Calculated properties

## Si vacancy near the SiO2 interface with fully relaxed (001)-oriented Si0.5Ge0.5, 8.9 Å into Si0.5Ge0.5 from interface 2, local environment 2 Ge + 2 Si
HISS results
remark: one site in one model; not converged with the cell's size; the same calculation in HSE06 missed its lab check
0/-1 CTL relative to the Si0.5Ge0.5 VBM: 0.68 eV
-1/-2 CTL relative to the Si0.5Ge0.5 VBM: 0.79 eV